Q: What does rev-vdW-DF2 give for the coincidence interface of B20 CoSi(001) with two sheets of graphene (near-coincidence match of 4:15 surface cells, in-plane rotation 15°, misfit accommodated by straining graphene 0.8% and -3%) (remark: not checked against measurements; an idealized interface; the interface was relaxed in a higher electronic state; its electronic or magnetic state is unsure)?
A: The cleavage work within the CoSi film or substrate, leaving its interfacial layer attached is 3.76 J/m2.